Calculations on Al5 As3 S3 (Pmm2) with r2SCAN+rVV10 yield a volume per atom of 23 A^3/atom. Calculations on Co3 Si1 U2 (P6_3/mmc) with r2SCAN meta-GGA yield a volume per atom of 14 A^3/atom. With r2SCAN meta-GGA, we obtain for Rb2AuI4 (Pbam) a volume per atom of 46 A^3/atom. Calculations on Rh1 Sn1 Ta1 (F-43m) with r2SCAN+rVV10 yield a volume per atom of 19 A^3/atom.